{"formula": "stibnite antimony(III) sulfide", "sg": "Pnma, orthorhombic", "xc": "diffusion Monte Carlo on cohesion (with LDA's fixed nodes, against r2SCAN+rVV10)", "change in cohesive energy on going from DFT to diffusion QMC [eV/atom]": -0.17}
{"formula": "Mg2Si2As3P", "sg": "C2, monoclinic", "xc": "diffusion Monte Carlo on cohesion (with LDA's fixed nodes, against r2SCAN)", "change in cohesive energy on going from DFT to diffusion QMC [eV/atom]": -0.02}